Computed values

[HSE06 hybrid DFT] orthorhombic bismuth oxysulfide (space group Pnnm, orthorhombic): formation energy from the elements = -0.89 eV atom⁻¹
[r2SCAN+U] orthorhombic sodium tetrafluoroferrate (space group Fdd2, orthorhombic): formation energy from the elements = -2.76 eV atom⁻¹
[r2SCAN+U] monoclinic Mn2Cl5 (space group P2_1, monoclinic): formation energy from the elements = -1.39 eV atom⁻¹
[DFT (PBE)] LiPd2Al (space group Fm-3m): formation energy from the elements = -0.81 eV atom⁻¹
[r2SCAN+rVV10] orthorhombic Rb2Pt3Pb4 (space group Fmmm, orthorhombic), spin-restricted: formation energy from the elements = -0.23 eV atom⁻¹
[r2SCAN meta-GGA] La2RuOsGe2 (space group P-4m2): formation energy from the elements = -0.65 eV atom⁻¹
[PBE0] monoclinic Hg2GeF6 (space group C2/m, monoclinic): formation energy from the elements = -2.02 eV atom⁻¹
[r2SCAN+U] orthorhombic Li2CoF4 (space group Imma, orthorhombic): formation energy from the elements = -2.81 eV atom⁻¹
[DFT (PBE)] hexagonal NiNbSe2 (space group P6_3/mmc, hexagonal): formation energy from the elements = -0.50 eV atom⁻¹
[r2SCAN meta-GGA] orthorhombic PdPtAu (space group Cmcm, orthorhombic): formation energy from the elements = -0.02 eV atom⁻¹
[r2SCAN meta-GGA] tetragonal MgNi (space group P4/mmm, tetragonal): formation energy from the elements = -0.09 eV atom⁻¹
[r2SCAN meta-GGA] cubic LuTaTc2 (space group Fm-3m, cubic): formation energy from the elements = -0.21 eV atom⁻¹